Simulation summary

1. Ag₂C (No. 225): HISS calculated band gap 0.00 eV
2. K₃Ca₂F₇ (No. 139): PBEsol calculated band gap 6.05 eV
3. CsKRb₂Na₄Te₄ (No. 107): ωB97X calculated band gap 6.77 eV
4. Ti₄Pt₃NiGe₄ (No. 160): PBEsol calculated band gap 0.83 eV
5. ordered Cd₀.₈Mg₀.₂Te (No. 166): HSE06 calculated band gap 0.00 eV
6. CsK₂RbAu₂P₂ (No. 6), -2% isotropic strain within the (001) plane: DD-RSH-CAM calculated band gap 1.90 eV
7. Ti₂NiAu (No. 99), +1.2% isotropic strain within the (100) plane: PBEsol calculated band gap 0.00 eV
8. NaLiCdO2 (C2/m): r2SCAN calculated band gap 1.51 eV
9. V₂SnPtS₈ (No. 156): r²SCAN+rVV10 calculated band gap 0.00 eV
10. Na₂MgZnAs₂ (No. 115): AM05 calculated band gap 0.34 eV
11. Ca₃AuAl₃Si₂ (No. 189): r2SCAN calculated band gap 0.00 eV
12. Zr2AlN (R-3m): HSE06 calculated band gap 0.00 eV
13. FrRb2I3 (P-3m1): DD-RSH-CAM+SOC calculated band gap 6.02 eV
14. InAlPAs (No. 156), under +1.5% shear between [11̄00] and [0001]: r2SCAN calculated band gap 1.39 eV
15. Sc₂CSb (No. 194): TM calculated band gap 0.00 eV
16. Ga3SbNAs3 (Amm2), on the lattice of Ga3AlNAs3: HSE06 calculated band gap 0.00 eV
17. In6N2PAs3 (P3m1): PBEsol calculated band gap 0.00 eV
18. Ga₃AlSbAs₃ (No. 6): HSE06 calculated band gap 0.87 eV
19. ZrIr₇ (No. 225): HSE06 calculated band gap 0.00 eV
20. LiZrRhSn (F-43m), -2.25% biaxial strain in the (001) plane, other dimensions held: HSE06 calculated band gap 1.88 eV
21. CuSeO3 (P-1), at 4 GPa: r²SCAN+D4 (remark: not the ground state) calculated band gap 0.94 eV [measured: CuSeO3 (phase not stated) at ambient pressure: band gap = 3.9 eV]
22. Cu₂ZnSiSe₄ (No. 121): PBEsol calculated band gap 0.38 eV [measured: Cu2ZnSiSe4 (wurtz-stannite, Pmn21): band gap = 2.15 eV (indirect, E perpendicular to c, extrapolated to 0 K)]
23. BaAl2Zn2 (I4/mmm): TM calculated band gap 0.00 eV
24. Sc2HfCu (P4/mmm), +1% uniaxial strain along [001]: HSE12s+SOC calculated band gap 0.00 eV